DFT results

formula; space group; case; theory; result; experimental value
CrB-type niobium monoboride (001) surface; -; slab thickness = 6.3 Å; DFT-PBEsol; E_vac − EF 3.61 eV; NbB (Cmcm): work function 3.58 eV (extrapolated to 0 K from linear high-temperature dependence)
Hf3SSe2Te3; Cm; -; PBE+D3(BJ); average DOS within approximately ±0.2 eV of the Fermi level 0.198 states/eV per atom; -